Calculated properties

We ran DFT-r2SCAN on intermetallic Mg3ZrPd4 (P4/mmm, no. 123) (remark: elastically unstable) and found that its density is 7.47 g/cm³. When BaCu2GeS4 (I-42m, no. 121) is calculated with DFT-r2SCAN (remark: elastically unstable), the density is 4.50 g/cm³. When BaCu2GeS4 (trigonal) is measured, the density is 4.473 g/cm³ (from lattice parameters, X-ray). When Sr8Ir2In (C2/m) is calculated with DFT-r2SCAN (remark: elastically unstable), the density is 4.98 g/cm³. We ran DFT-r2SCAN on BaSc(AsO4)2 (C2/m, no. 12) and found that its density is 4.10 g/cm³. We ran DFT-r2SCAN on Mg4Au (I4/m) (remark: elastically unstable) and found that its density is 4.82 g/cm³. When Li5VO(PO4)2 (Ibam, no. 72) is calculated with r2SCAN+U, the density is 2.92 g/cm³. We ran DFT-r2SCAN on Ag2SbO4 (P4_122, no. 91) and found that its density is 6.78 g/cm³. When BaSrCrSnO6 (F-43m, no. 216) is calculated with r2SCAN+U, the density is 6.45 g/cm³. We ran DFT-r2SCAN on ordered CaGa3.5Al0.5 (P-4m2, no. 115) and found that its density is 4.99 g/cm³. When C32H24N2O8Rh2 (C2/m, no. 12) is calculated with r2SCAN+rVV10, the density is 1.63 g/cm³. When AuBS2 (C2/c) is calculated with r2SCAN+rVV10, the density is 5.45 g/cm³. We ran DFT-r2SCAN on intermetallic MgZn12Ga6 (R-3, no. 148) (remark: elastically unstable) and found that its density is 6.87 g/cm³. We ran DFT-r2SCAN on barium silver aluminum germanide (Ba2AgAl4Ge3) (P-4m2, no. 115) and found that its density is 5.13 g/cm³. We ran DFT-r2SCAN on tetragonal Rb2KScF6 and found that its density is 3.38 g/cm³. We ran DFT-r2SCAN on intermetallic Ti6Pt7Ga16 (Fm-3m, no. 225) and found that its density is 10 g/cm³. We ran DFT-r2SCAN on TiSb(PO4)3 (R3c) and found that its density is 3.27 g/cm³.